First-principles data

Crystal; Symmetry; System; Method; Remark; Result
gas-phase ligand-exchange reaction RuHCl(CO)3 + BH3 → RuH2(CO)3 + BH2Cl; -; -; PW6B95-D3(BJ)//ωB97X-D3(BJ); not checked against measurements; ΔH_r(T = 298 K) -7.5 kJ mol⁻¹
polar o-HfO2 with 6.25% of the cations replaced by La and 1.56% of the O sites left vacant as compensation; -; (001) film at -1% biaxial strain, one quasi-random Hf30La2O63 cell, uniform polarization reversal through the tetragonal structure; GGA-PBEsol; "the same calculation in r2SCAN+rVV10 missed its lab check; the tetragonal structure is distorted; real films switch at far lower fields"; "intrinsic coercive field from the maximum slope of the switching path, forward 19.8 MV/cm; E_c (intrinsic, max. path slope, backward) 9.9 MV/cm"
decomposition of SiHBr3* into SiBr3* and H* over the Mo/Si-terminated (110) facet of MoSi2 in its tetragonal phase; -; -; RPBE//rev-vdW-DF2; "it probably has a faster way to split; the saddle is mainly another motion than the bond's breaking"; "barrier height from the adsorbed reactant to the transition state 0.08 eV; transition-state energy relative to the gas-phase reactant -0.84 eV"
amorphous Ga-Zn oxide (Ga:Zn = 1:2); -; "O atom (bonded to 4 Zn; 3.28 Å from the defect) at an O vacancy holding one H (charge +1; as H on metal; the missing O was bonded to 1 Ga and 2 Zn; nearest metals Ga at 1.8 Å, Zn at 1.9 Å, Zn at 2.4 Å, Zn at 3.3 Å and Zn at 3.4 Å)"; r²SCAN; "such values missed their lab check; a learned potential made the glass"; "¹⁷O quadrupole coupling constant (C_Q) 2.53 MHz; η (EFG) 0.43"
an adlayer of CN on Al-terminated D023-ZrAl3(110); -; 1.47 nm² cell; RPBE//rev-vdW-DF2; "not checked against measurements; the surface itself rearranges; may be far too high, as forms that rebuild the surface were set aside"; coverage-dependent average formation energy per adsorbate, θ = 9.5 nm⁻², relative to CH4, NH3 and H2 in the gas phase 2.85 eV
aniline adsorbed on hydroxylated α-Al2O3(0001), with 5.1 terminal OH and 5.1 bridging OH per nm²; -; coverage 0.73 per nm², intact; r²SCAN+rVV10 in VASP; "not checked against measurements; at best metastable, as a reacted form is lower in r2SCAN+rVV10; a bond of the surface opens"; adsorption energy (negative if bound) -1.23 eV
diamond cubic elemental silicon; Fd-3m; Si_i-Bi_Si associate, net spin 0 μB at charge +1 and 1 μB at charge 0, in a metastable form at charge 0; DD-r²SCAN + one-dimensional multiphonon theory with HSE06 coupling; "from an extrapolated curve; such values missed their lab check badly, and real capture can be far faster"; direct nonradiative multiphonon electron capture cross section at room temperature, initial charge state +1 5e-15 cm²
fluorinated anatase-phase TiO2(101) with 5.2 and 5.2 nm⁻² of terminal and bridging F respectively, after replacing 1.7 nm⁻² O by 2 F each; -; 1.16 nm² cell; r²SCAN+rVV10; a rebuilt layer, which a real surface needn't reach; "mean QTAIM (Bader) atomic charge of added F bonded to 2 Ti -0.70 e; average F-Ti distance for added F with 2 bonded Ti neighbors 1.977 Å"
a free-standing (211) film of 5 cation layers cut from antipolar orthorhombic (Pbca) Hf0.5Zr0.5O2; -; indexed on a 10.0 × 5.2 × 5.1 Å cell, Hf and Zr in alternate planes, at -1.5% biaxial strain, bare; r²SCAN+rVV10; not checked against measurements; "in-plane σ_bulk parallel to the 7.18 Å cell edge at the same strain (σ > 0 in tension) -6.75 GPa; bulk in-plane stress normal to the 7.18 Å cell axis at the film's strain (negative if compressive) -6.89 GPa; magnitude of the in-plane shear component of the bulk stress tensor at the same strain (x along the 7.18 Å cell vector) 0.62 GPa; surface stress f along the 7.18 Å cell axis (f > 0 for tension) 4.23 N/m; in-plane surface stress normal to the 7.18 Å lattice vector (positive = tensile) 4.19 N/m; absolute shear surface stress along the 7.18 Å lattice vector 0.26 N/m"
hydroxylated MgO(111) at a bridging-OH coverage of 13.1 per nm²; -; "band of the bend of OH bonded to three Mg (the highest in wavenumber of 4 such; one mode per cell) at the reacting site after the step O-H* + Hf(NMe2)4 → O-Hf(NMe2)3* + HNMe2, 0.9 nm² cell"; rev-vdW-DF2; "such values missed their lab check in r2SCAN+rVV10; the product may have lower forms"; harmonic frequency ω 887 cm-1
cubic cobalt disilicide (CoSi2); Fm-3m; added Pt atom, having taken the site of one Co, which it pushed off; RPBE; "not checked against measurements; a lower pair with a displaced host atom isn't counted; probably only metastable against splitting into two defects"; "relative formation energy of Pt (most stable site = 0) under extreme Co-rich conditions, at which a native defect forms at no energy cost 0.20 eV; relative formation energy of Pt (most stable site = 0) under extreme Si-rich conditions, at which a native defect forms at no energy cost 1.11 eV; formation energy relative to the most stable Pt site, at the midpoint of the chemical potential range 0.65 eV"
2H-moly disulfide; P63/mmc; O_S, 2H polytype, at the measured lattice, charge 0, C3v symmetry, local vibrational mode: the highest of 3; RPBE; -; harmonic frequency ω 533 cm-1
aqueous oxidation of the Si-B bond of SiH2(OH)-BH3⁻ (a cluster model of boron-doped silicon) by H2O2 with F⁻; -; 3 further explicit waters, etchant at 1 mol/L, its parts already together, one-step oxidation; PBE0-D3(BJ)/SMD//B3LYP-D4; "this method missed its lab check; the change with temperature is unreliable; continuum solvation is poor at so high a charge"; log10 of the reaction rate per bond in 1/s from the Eyring equation at 80 °C with the preassociated etchant complex at 1 M -7.1
hydroxylated monoclinic (-111) HfO2 with surface densities of 2.3 × 10¹⁴ cm⁻² terminal OH, 2.3 × 10¹⁴ cm⁻² bridging OH and 2.3 × 10¹⁴ cm⁻² H2O; -; "F atom (bonded to Hf of the surface; accepting 2 H bonds from O) of reacted HF (split into F (on Hf) and H (on O)), coverage 0.76 per nm²"; PBEsol ΔSCF on r²SCAN+rVV10 geometries; "not checked against measurements; other products may be lower"; F 1s BE shift (reference: F attached to H in HF vapor) -4.85 eV
Cu4(C3H9O3P)4(O2CCF3)4 (solid, SMILES for C3H9O3P: COP(OC)OC); -; molecular crystal, space group P-1, 2 formula units per primitive cell, an ordered model of a disordered crystal; r²SCAN+rVV10//rev-vdW-DF2; "the same calculation in rev-vdW-DF2 missed its lab check on differences between like compounds; melting and decomposition are ignored"; base-10 logarithm of the vapor pressure in Pa at 225 °C 0.8
aqueous conversion of [Ba(C2H3O2)(H2O)8]⁺ (tricapped trigonal prismatic, singlet, ligand bound by 1 carboxyl O) to [Ba(C2H3O2)(H2O)7]⁺ (tricapped trigonal prismatic, singlet, ligand bound by 2 carboxyl O); -; "balanced by liquid water; ligand, in any protonation state: acetate"; PBE0-D3(BJ)/SMD//B3LYP-D4 with no outer waters; not checked against measurements; standard Gibbs energy change (ΔG°, 25 °C) -4.3 kJ mol⁻¹
low-cristobalite SiO2(101) carrying 4.9 single silanol (≡Si–OH) sites per nm²; -; "etch step (*NH)2(*O)SiF + HF(g) + H2O(g) → (*NH)2SiF2 + *OH + H2O(g) (HF breaking the Si-O back bond, with H2O as the proton's relay; NH in place of two of the site's O neighbours), 1.63 nm² cell"; transition-state theory on rev-vdW-DF2//r²SCAN+rVV10; "r2SCAN+rVV10 missed its lab check on barriers; a lower path may exist"; "log10 of the forward rate constant (s⁻¹) at 25 °C, starting from the adsorbed reactant -20.6; log10 of the forward rate constant (s⁻¹) at 250 °C, starting from the adsorbed reactant -7.1; log10 of the forward rate constant (s⁻¹) at 600 °C, starting from the adsorbed reactant 0.1"
amorphous 2:1:2 indium-gallium-zinc oxide; -; O atom (of those within 4 Å) whose 1s level changes most at an O vacancy holding one H (charge +1); r²SCAN ΔSCF; "not checked against measurements; a learned potential made the glass; some sites include a lasting rearrangement of the glass"; dispersion (1 s.d.) of oxygen 1s core-level shifts among 21 sites 0.34 eV
beta-gallium sesquioxide; -; Mg_Ga-Hf_Ga associate, charge +1, spin 1/2, on the Ga site with 6 O at a mean 2.00 Å and the Ga site with 6 O at a mean 2.00 Å, about C1 symmetry, nucleus: Mg with 6 O at 1.98 to 2.12 Å, part of the defect, 2.12 Å from the atom with the most spin; r²SCAN on HSE06 geometries; the isotropic part lacks core polarization; "isotropic HFCC of magnesium-25 2.12 MHz; ²⁵Mg axial hyperfine parameter b (A∥ = a + 2b) -0.20 MHz"
Cr adatom on Rh(110); -; -; RPBE; the same calculation in r2SCAN+rVV10 missed its lab check on barriers; "ΔE_hop, easy direction 0.212 eV; ΔE_hop, second easiest direction 1.048 eV; activation barrier for atomic exchange between the adatom and the surface layer 0.510 eV"
freestanding (001)-oriented monoclinic Hf0.5Zr0.5O2 (P21/c) thin film with a thickness of 6 cation layers; -; Hf and Zr in alternate planes, 2×1 cell, bare, doped with 2 Sm for Hf and 1 O vacancy per 53 Å² cell, dopants in the outermost cation layer at the face with the lower vacuum level before doping; one-shot HSE06 on r²SCAN+rVV10 orbitals and geometries; not checked against measurements; solution energy of Sm taking up bixbyite Sm2O3 and giving off monoclinic HfO2 -0.266 eV per Sm
reaction Si2H6* → SiH3SiH2* + H* on Si-terminated tetragonal WSi2(112) precovered with 9.6 CO per nm²; -; 1.24 nm² cell; optB88-vdW//rev-vdW-DF2; "the same calculation in rev-vdW-DF2 missed its lab check on clean surfaces' barriers; the layer has a lower arrangement that the search missed; the surface itself rearranges; counts from the reactant's rearranged layer; the search may have missed a lower arrangement of the layer; may include a further rebuilding of the surface; the layer is metastable; the top lies below the separated reactants or products"; "transition-state energy relative to the gas-phase reactant 0.46 eV; ΔΔE_TS (covered − clean, each vs. gas phase) 0.54 eV"
cubic molybdenum (Mo); Im-3m; substitutional-interstitial Si-N pair (Si on the Mo site), 108-site supercell; PBEsol on rescaled r²SCAN geometries; "not checked against measurements; the interaction reaches far, so further shells and periodic images may matter; only an order of magnitude, with no vibrational entropy"; "base-10 logarithm of the mass-action constant for pair formation at 100 °C (dilute solution, concentrations per host atom) 9.1; base-10 logarithm of the mass-action constant for pair formation at 400 °C (dilute solution, concentrations per host atom) 5.2"
gas-phase ligand-exchange reaction Al(CH3)2Cl + SiH(CH3)3 → AlH(CH3)2 + SiCl(CH3)3; -; -; r²SCAN-D4//ωB97X-D3(BJ); "not checked against measurements; the saddle lies below the separated products"; singlet TS enthalpy relative to isolated reactants (T = 298 K) 57.4 kJ mol⁻¹